First-principles data

Cd5OSe4 (I-4m2); r2SCAN meta-GGA; shear modulus μ: 15 GPa; E: 41 GPa
Cd6MnO8 (Fm-3m); r2SCAN meta-GGA; shear modulus μ: 51 GPa; E: 136 GPa